Simulation summary

r2SCAN + T-matrix and Boltzmann transport gives the Br(C) defect in C (Fd-3m) (charge +1, no free-carrier scattering, 1e20 defects/cm³) (remark: this method missed its lab check on dopants that give free carriers) a mean phonon-defect scattering rate τ⁻¹ at 4 THz from the mass perturbation VM alone of 2.0 ns⁻¹, a mean phonon-defect scattering rate τ⁻¹ at 6 THz from the mass perturbation VM alone of 19 ns⁻¹, a mean phonon-defect scattering rate τ⁻¹ at 8 THz from the mass perturbation VM alone of 220 ns⁻¹, a mean phonon-defect scattering rate τ⁻¹ at 12 THz from the mass perturbation VM alone of 190 ns⁻¹, a mean phonon-defect scattering rate τ⁻¹ at 16 THz from the mass perturbation VM alone of 71 ns⁻¹ and a mean phonon-defect scattering rate τ⁻¹ at 24 THz from the mass perturbation VM alone of 75 ns⁻¹. r2SCAN + T-matrix and Boltzmann transport predicts that H on C's site in 3C-SiC (F-43m) (charge +1, H relaxed off the site, like an interstitial beside a vacancy, no free-carrier scattering, 1e20 defects/cm³) (remark: this method missed its lab check on dopants that give free carriers) has a mean phonon-defect scattering rate τ⁻¹ at 2 THz from the mass perturbation VM alone of 0.0096 ns⁻¹, a mean phonon-defect scattering rate τ⁻¹ at 3 THz from the mass perturbation VM alone of 0.049 ns⁻¹, a mean phonon-defect scattering rate τ⁻¹ at 4 THz from the mass perturbation VM alone of 0.15 ns⁻¹, a mean phonon-defect scattering rate τ⁻¹ at 6 THz from the mass perturbation VM alone of 0.77 ns⁻¹, a mean phonon-defect scattering rate τ⁻¹ at 8 THz from the mass perturbation VM alone of 2.8 ns⁻¹ and a mean phonon-defect scattering rate τ⁻¹ at 12 THz from the mass perturbation VM alone of 6.0 ns⁻¹. HSE06 (partly with r2SCAN force constants) + T-matrix and Boltzmann transport gives the Ru(Al) defect in alpha-Al2O3 (charge -1, no free-carrier scattering, 1e20 defects/cm³) (remark: the same calculation in r2SCAN missed its lab check on dopants that give free carriers) a mean phonon-defect scattering rate τ⁻¹ at 2 THz from the mass perturbation VM alone of 0.72 ns⁻¹, a mean phonon-defect scattering rate τ⁻¹ at 3 THz from the mass perturbation VM alone of 5.7 ns⁻¹, a mean phonon-defect scattering rate τ⁻¹ at 4 THz from the mass perturbation VM alone of 41 ns⁻¹, a mean phonon-defect scattering rate τ⁻¹ at 6 THz from the mass perturbation VM alone of 180 ns⁻¹, a mean phonon-defect scattering rate τ⁻¹ at 8 THz from the mass perturbation VM alone of 79 ns⁻¹ and a mean phonon-defect scattering rate τ⁻¹ at 12 THz from the mass perturbation VM alone of 41 ns⁻¹. HSE06 (partly with r2SCAN force constants) + T-matrix and Boltzmann transport gives the Sb(Zn) defect in wurtzite ZnO (charge +3, no free-carrier scattering, 1e20 defects/cm³) (remark: the same calculation in r2SCAN missed its lab check on dopants that give free carriers; the change in the bonds probably reaches beyond the atoms calculated; the longest shear waves are probably too slow) a mean phonon-defect scattering rate τ⁻¹ at 0.5 THz from the mass perturbation VM alone of 0.0083 ns⁻¹ and a mean phonon-defect scattering rate τ⁻¹ at 1 THz from the mass perturbation VM alone of 0.14 ns⁻¹. r2SCAN + T-matrix and Boltzmann transport gives the Zn(Si) defect in diamond cubic Si (Fd-3m) (neutral, 2 unpaired electrons, 1e20 defects/cm³) (remark: this method missed its lab check; leaves out scattering by the defect's spin or reorientation; rough, as its electronic state depends on the k-points; sensitive to a small gap between the defect's levels) a mean phonon-defect scattering rate τ⁻¹ at 1 THz from the mass perturbation VM alone of 0.050 ns⁻¹, a mean phonon-defect scattering rate τ⁻¹ at 1.5 THz from the mass perturbation VM alone of 0.29 ns⁻¹, a mean phonon-defect scattering rate τ⁻¹ at 2 THz from the mass perturbation VM alone of 1.2 ns⁻¹, a mean phonon-defect scattering rate τ⁻¹ at 3 THz from the mass perturbation VM alone of 20 ns⁻¹, a mean phonon-defect scattering rate τ⁻¹ at 4 THz from the mass perturbation VM alone of 67 ns⁻¹ and a mean phonon-defect scattering rate τ⁻¹ at 6 THz from the mass perturbation VM alone of 33 ns⁻¹. HSE06 (partly with r2SCAN force constants) + T-matrix and Boltzmann transport predicts that the Ge(In) defect in zinc-blende InP (charge +1, no free-carrier scattering, 1e20 defects/cm³) (remark: the same calculation in r2SCAN missed its lab check on dopants that give free carriers) has a mean phonon-defect scattering rate τ⁻¹ at 0.5 THz from the mass perturbation VM alone of 0.0061 ns⁻¹, a mean phonon-defect scattering rate τ⁻¹ at 1 THz from the mass perturbation VM alone of 0.12 ns⁻¹, a mean phonon-defect scattering rate τ⁻¹ at 1.5 THz from the mass perturbation VM alone of 0.97 ns⁻¹, a mean phonon-defect scattering rate τ⁻¹ at 2 THz from the mass perturbation VM alone of 6.6 ns⁻¹ and a mean phonon-defect scattering rate τ⁻¹ at 3 THz from the mass perturbation VM alone of 38 ns⁻¹. r2SCAN + T-matrix and Boltzmann transport predicts that the S(Ge) defect in diamond-cubic Ge (Fd-3m) (charge +1, 1 unpaired electron, no free-carrier scattering, 1e20 defects/cm³) (remark: this method missed its lab check on dopants that give free carriers; leaves out scattering by the defect's spin or reorientation; sensitive to a small gap between the defect's levels) has a mean phonon-defect scattering rate τ⁻¹ at 0.5 THz from the mass perturbation VM alone of 0.0033 ns⁻¹, a mean phonon-defect scattering rate τ⁻¹ at 1 THz from the mass perturbation VM alone of 0.056 ns⁻¹, a mean phonon-defect scattering rate τ⁻¹ at 1.5 THz from the mass perturbation VM alone of 0.34 ns⁻¹, a mean phonon-defect scattering rate τ⁻¹ at 2 THz from the mass perturbation VM alone of 2.2 ns⁻¹, a mean phonon-defect scattering rate τ⁻¹ at 3 THz from the mass perturbation VM alone of 13 ns⁻¹ and a mean phonon-defect scattering rate τ⁻¹ at 4 THz from the mass perturbation VM alone of 13 ns⁻¹. r2SCAN + T-matrix and Boltzmann transport gives the Fe(Ga) defect in ZnInGaO4 (R3m) (ordered model, neutral, 5 unpaired electrons, 1e20 defects/cm³) (remark: this method missed its lab check; leaves out scattering by the defect's spin or reorientation; the real, disordered material conducts heat much less well) a mean phonon-defect scattering rate τ⁻¹ at 0.5 THz from the mass perturbation VM alone of 0.00022 ns⁻¹, a mean phonon-defect scattering rate τ⁻¹ at 1 THz from the mass perturbation VM alone of 0.0035 ns⁻¹, a mean phonon-defect scattering rate τ⁻¹ at 1.5 THz from the mass perturbation VM alone of 0.018 ns⁻¹, a mean phonon-defect scattering rate τ⁻¹ at 2 THz from the mass perturbation VM alone of 0.055 ns⁻¹, a mean phonon-defect scattering rate τ⁻¹ at 3 THz from the mass perturbation VM alone of 0.11 ns⁻¹ and a mean phonon-defect scattering rate τ⁻¹ at 4 THz from the mass perturbation VM alone of 0.56 ns⁻¹. PBEsol (partly with r2SCAN force constants) + T-matrix and Boltzmann transport predicts that Mg on Si's site in zinc-blende GeSi (F-43m) (ordered model, charge -2, no free-carrier scattering, 1e20 defects/cm³) (remark: the same calculation in r2SCAN missed its lab check on dopants that give free carriers; the change in the bonds probably reaches beyond the atoms calculated; the real, disordered material conducts heat much less well) has a mean phonon-defect scattering rate τ⁻¹ at 0.5 THz from the mass perturbation VM alone of 3.2e-05 ns⁻¹, a mean phonon-defect scattering rate τ⁻¹ at 1 THz from the mass perturbation VM alone of 0.00056 ns⁻¹, a mean phonon-defect scattering rate τ⁻¹ at 1.5 THz from the mass perturbation VM alone of 0.0033 ns⁻¹, a mean phonon-defect scattering rate τ⁻¹ at 2 THz from the mass perturbation VM alone of 0.017 ns⁻¹, a mean phonon-defect scattering rate τ⁻¹ at 3 THz from the mass perturbation VM alone of 0.19 ns⁻¹ and a mean phonon-defect scattering rate τ⁻¹ at 4 THz from the mass perturbation VM alone of 0.15 ns⁻¹. r2SCAN + T-matrix and Boltzmann transport gives F on O's site in beta-Ga2O3 (C2/m) (threefold (two octahedral Ga neighbors) O site, charge +1, no free-carrier scattering, 1e20 defects/cm³) (remark: this method missed its lab check on dopants that give free carriers) a mean phonon-defect scattering rate τ⁻¹ at 1.5 THz from the mass perturbation VM alone of 0.00069 ns⁻¹, a mean phonon-defect scattering rate τ⁻¹ at 2 THz from the mass perturbation VM alone of 0.0024 ns⁻¹, a mean phonon-defect scattering rate τ⁻¹ at 3 THz from the mass perturbation VM alone of 0.0089 ns⁻¹, a mean phonon-defect scattering rate τ⁻¹ at 4 THz from the mass perturbation VM alone of 0.065 ns⁻¹ and a mean phonon-defect scattering rate τ⁻¹ at 6 THz from the mass perturbation VM alone of 0.40 ns⁻¹. PBEsol (partly with r2SCAN force constants) + T-matrix and Boltzmann transport gives the Ni(Mg) defect in B1 MgO (charge +2, no free-carrier scattering, 1e20 defects/cm³) (remark: the same calculation in r2SCAN missed its lab check on dopants that give free carriers) a mean phonon-defect scattering rate τ⁻¹ at 2 THz from the mass perturbation VM alone of 0.24 ns⁻¹, a mean phonon-defect scattering rate τ⁻¹ at 3 THz from the mass perturbation VM alone of 1.7 ns⁻¹, a mean phonon-defect scattering rate τ⁻¹ at 4 THz from the mass perturbation VM alone of 9.1 ns⁻¹, a mean phonon-defect scattering rate τ⁻¹ at 6 THz from the mass perturbation VM alone of 140 ns⁻¹, a mean phonon-defect scattering rate τ⁻¹ at 8 THz from the mass perturbation VM alone of 34 ns⁻¹ and a mean phonon-defect scattering rate τ⁻¹ at 12 THz from the mass perturbation VM alone of 17 ns⁻¹. HSE06 (partly with r2SCAN force constants) + T-matrix and Boltzmann transport gives the As(Al) defect in zinc-blende AlP (charge +2, no free-carrier scattering, 1e20 defects/cm³) (remark: the same calculation in r2SCAN missed its lab check on dopants that give free carriers) a mean phonon-defect scattering rate τ⁻¹ at 1 THz from the mass perturbation VM alone of 0.12 ns⁻¹, a mean phonon-defect scattering rate τ⁻¹ at 1.5 THz from the mass perturbation VM alone of 0.79 ns⁻¹, a mean phonon-defect scattering rate τ⁻¹ at 2 THz from the mass perturbation VM alone of 3.8 ns⁻¹, a mean phonon-defect scattering rate τ⁻¹ at 3 THz from the mass perturbation VM alone of 84 ns⁻¹, a mean phonon-defect scattering rate τ⁻¹ at 4 THz from the mass perturbation VM alone of 69 ns⁻¹ and a mean phonon-defect scattering rate τ⁻¹ at 6 THz from the mass perturbation VM alone of 39 ns⁻¹. r2SCAN + T-matrix and Boltzmann transport gives the Ta(B) defect in zinc-blende BP (F-43m) (neutral, 2 unpaired electrons, 1e20 defects/cm³) (remark: this method missed its lab check; leaves out scattering by the defect's spin or reorientation) a mean phonon-defect scattering rate τ⁻¹ at 1.5 THz from the mass perturbation VM alone of 1.4 ns⁻¹, a mean phonon-defect scattering rate τ⁻¹ at 2 THz from the mass perturbation VM alone of 6.4 ns⁻¹, a mean phonon-defect scattering rate τ⁻¹ at 3 THz from the mass perturbation VM alone of 140 ns⁻¹, a mean phonon-defect scattering rate τ⁻¹ at 4 THz from the mass perturbation VM alone of 690 ns⁻¹, a mean phonon-defect scattering rate τ⁻¹ at 6 THz from the mass perturbation VM alone of 79 ns⁻¹ and a mean phonon-defect scattering rate τ⁻¹ at 8 THz from the mass perturbation VM alone of 70 ns⁻¹. r2SCAN + T-matrix and Boltzmann transport gives the Mg(B) defect in c-BN (charge +1, 2 unpaired electrons, no free-carrier scattering, 1e20 defects/cm³) (remark: this method missed its lab check on dopants that give free carriers; leaves out scattering by the defect's spin or reorientation; rough, as its spin state depends on the k-points; sensitive to a small gap between the defect's levels) a mean phonon-defect scattering rate τ⁻¹ at 3 THz from the mass perturbation VM alone of 0.027 ns⁻¹, a mean phonon-defect scattering rate τ⁻¹ at 4 THz from the mass perturbation VM alone of 0.092 ns⁻¹, a mean phonon-defect scattering rate τ⁻¹ at 6 THz from the mass perturbation VM alone of 0.56 ns⁻¹, a mean phonon-defect scattering rate τ⁻¹ at 8 THz from the mass perturbation VM alone of 2.4 ns⁻¹, a mean phonon-defect scattering rate τ⁻¹ at 12 THz from the mass perturbation VM alone of 32 ns⁻¹ and a mean phonon-defect scattering rate τ⁻¹ at 16 THz from the mass perturbation VM alone of 71 ns⁻¹. PBEsol (partly with r2SCAN force constants) + T-matrix and Boltzmann transport gives the Zr(Hf) defect in monoclinic HfO2 (neutral, 1e20 defects/cm³) (remark: the same calculation in r2SCAN missed its lab check; the host's anharmonic force constants fit less well than usual) a mean phonon-defect scattering rate τ⁻¹ at 1.5 THz from the mass perturbation VM alone of 0.29 ns⁻¹, a mean phonon-defect scattering rate τ⁻¹ at 2 THz from the mass perturbation VM alone of 0.96 ns⁻¹, a mean phonon-defect scattering rate τ⁻¹ at 3 THz from the mass perturbation VM alone of 6.2 ns⁻¹, a mean phonon-defect scattering rate τ⁻¹ at 4 THz from the mass perturbation VM alone of 25 ns⁻¹, a mean phonon-defect scattering rate τ⁻¹ at 6 THz from the mass perturbation VM alone of 40 ns⁻¹ and a mean phonon-defect scattering rate τ⁻¹ at 8 THz from the mass perturbation VM alone of 45 ns⁻¹. HSE06 (partly with r2SCAN force constants) + T-matrix and Boltzmann transport gives the C(N) defect in 2H-AlN (charge -1, no free-carrier scattering, 1e20 defects/cm³) (remark: the same calculation in r2SCAN missed its lab check on dopants that give free carriers; the change in the bonds probably reaches beyond the atoms calculated) a mean phonon-defect scattering rate τ⁻¹ at 2 THz from the mass perturbation VM alone of 0.00061 ns⁻¹, a mean phonon-defect scattering rate τ⁻¹ at 3 THz from the mass perturbation VM alone of 0.0030 ns⁻¹, a mean phonon-defect scattering rate τ⁻¹ at 4 THz from the mass perturbation VM alone of 0.0095 ns⁻¹, a mean phonon-defect scattering rate τ⁻¹ at 6 THz from the mass perturbation VM alone of 0.052 ns⁻¹, a mean phonon-defect scattering rate τ⁻¹ at 8 THz from the mass perturbation VM alone of 0.25 ns⁻¹ and a mean phonon-defect scattering rate τ⁻¹ at 12 THz from the mass perturbation VM alone of 0.16 ns⁻¹.